First-principles data

compound  symmetry  system  method  remark  ΔE_sub [eV]
rock-salt ScSe  Fm-3m  Al substituting for Sc, 1 in 16  HSE06  doubtful: it includes the strain energy of another functional's geometry  2.32
MgGa2Se2Te2  P1  Cu substituting for Mg, 1 in 5  PBEsol  -  2.19
Ni₇CaSr₂B₂  #12  substitutional Cu impurity at the Ni site (6-fold site), substitution level 1/21  BEEF-vdW  doubtful: it includes the strain energy of another functional's geometry  0.05
ZnPd₁₄As  #38  substitutional Ag impurity at the Pd site (site 1 of 7), substitution level 1/28  r2SCAN  -  -0.22
RbCN₅O₂  #1  substitutional Sr impurity at the Rb site, substitution level 1/4  PBEsol  doubtful: it relaxed to a cell whose proportions differ from the given one's by over 8%  -1.83
Ga2Al2N3P  R3m  Ge substituting for Al (3-fold site), 1 in 8  SevenNet-0 (machine-learned potential)  doubtful: it relaxed to a cell whose proportions differ from the given one's by over 8%  2.51
Sn2Ge3SSe4  Cm  Sb substituting for Sn (next to 6 Se), 1 in 6  PET-OMAD-S (machine-learned potential)  -  0.72
Al₄In₃MgSr₂  #115  substitutional Sn impurity at the Al site (site 1 of 3), substitution level 1/16  rVV10  doubtful: it includes the strain energy of another functional's geometry  0.12
ReBa₂LiN₄  #11  substitutional W impurity at the Re site, substitution level 1/4  HSE06  doubtful: two programs disagree under PBEsol  0.95
Nb5Mo  P4/mmm  Mn substituting for Nb (site 1 of 3), 1 in 20  HSE06  doubtful: it includes the strain energy of another functional's geometry  1.60
WTaS₂Se₂  #156  substitutional Sb impurity at the W site, substitution level 1/4  vdW-DF-cx  doubtful: it includes the strain energy of another functional's geometry  4.05
Sn₂HfSiO₈  #119  substitutional Al impurity at the Si site, substitution level 1/4  PET-OMat-S (machine-learned potential)  -  1.48